Computed values

- transition state of the gas-phase abstraction Si(CH3)3(N(CH3)2) + CH3 → Si(CH3)3(N(CH2)(CH3)) + CH4, doublet PES: ωB97X-D3(BJ) imaginary-mode wavenumber (magnitude) 1466 cm⁻¹, sum of Hirshfeld atomic charges Σq over the fragment from reactant 1 0.06 e, Nα − Nβ on the first reactant fragment 0.45
- the transition state of the gas-phase reaction HfCpCl3 + SiF(OSiH3)3 → HfCpCl2F + SiCl(OSiH3)3, singlet path; second reactant: a molecular model of a fluoride; surface modeled: silica: ωB97X-D3(BJ) (remark: another of the model's groups binds in the highest saddle, which may lie too low) imaginary-mode wavenumber (magnitude) 84 cm⁻¹, hafnium–oxygen interatomic distance for the additional bond joining the reactants 2.31 Å, bond order (Mayer) of the additional Hf···O bonding interaction between the reactants 0.29, sum of Hirshfeld atomic charges Σq over the fragment from reactant 1 0.05 e
- the transition state of the gas-phase reaction Hf(CH3O)(MeCp)2(CH3) + C6H5OH → Hf(OC6H5)(MeCp)2(CH3) + CH3OH, singlet path; second reactant: a molecular model of a phenolic hydroxyl; surface modeled: an oxidised carbon mask, or a resist: ωB97X-D3(BJ) imaginary-mode wavenumber (magnitude) 593 cm⁻¹, sum of Hirshfeld atomic charges Σq over the fragment from reactant 1 0.09 e
- transition state for SiCl(CH3)3 + C6H5OH → Si(CH3)3(OC6H5) + HCl in the gas phase, singlet path; second reactant: a molecular model of a phenolic hydroxyl; surface modeled: an oxidised carbon mask, or a resist: ωB97X-D3(BJ) imaginary-mode wavenumber (magnitude) 174 cm⁻¹, sum of Hirshfeld atomic charges Σq over the fragment from reactant 1 -0.18 e